[r²SCAN+rVV10] MgICl (P21/m): conduction-band effective mass = 0.37 m₀
[r²SCAN+rVV10] Rb3Nb2Br9 (P63/mmc): conduction-band effective mass = 16.00 m₀
[r²SCAN+rVV10] K2CaPaS4 (P2/m): conduction-band effective mass = 3.90 m₀
[r²SCAN] Ba8Bi4O17 (#1): conduction-band effective mass = 0.63 m₀
[r²SCAN] scheelite-type RbRuO4: conduction-band effective mass = 6.70 m₀
[r²SCAN+U] Sr2CoRuO6 (#12): conduction-band effective mass = 2.10 m₀
[r²SCAN+rVV10] Tl5AcS4 (#12): conduction-band effective mass = 0.34 m₀
[r²SCAN] K2Zn(SO4)2·6H2O (P21/c): conduction-band effective mass = 0.53 m₀
[r²SCAN] Na3AuO2 (#72): conduction-band effective mass = 1.30 m₀
[r²SCAN] Nd2B8O15 (#13): conduction-band effective mass = 2.70 m₀
[r²SCAN+rVV10] C12H8Br2N4Ni (#58): conduction-band effective mass = 3.70 m₀
[r²SCAN+U] Ca2MgFeSi4O12 (#5): conduction-band effective mass = 10.00 m₀
[r²SCAN+rVV10] RbNp2Cl7 (#65): conduction-band effective mass = 8.20 m₀
[r²SCAN+rVV10] C24H26Cl2N4O12 (#13): conduction-band effective mass = 7.30 m₀
[r²SCAN] FeSbSe (#14): conduction-band effective mass = 3.20 m₀
[r²SCAN+rVV10] PdSe2Br6 (#2): conduction-band effective mass = 1.80 m₀
[r²SCAN+rVV10] C22H14BrN3 (#9): conduction-band effective mass = 36.00 m₀
[r²SCAN+rVV10] Cs6SrBr8 (#148): conduction-band effective mass = 0.42 m₀
[r²SCAN+rVV10] LaAmI4 (#15): conduction-band effective mass = 1.70 m₀
[r²SCAN] BaLaInO4 (#14): conduction-band effective mass = 0.41 m₀
[r²SCAN] Li3Y2NpS6 (#12): conduction-band effective mass = 0.50 m₀
[r²SCAN+rVV10] C13H10CrO5 (P-1): conduction-band effective mass = 20.00 m₀
[r²SCAN] SrLaO2(O2) (#8): conduction-band effective mass = 3.70 m₀
[r²SCAN] NaErP2S6 (#2): conduction-band effective mass = 1.10 m₀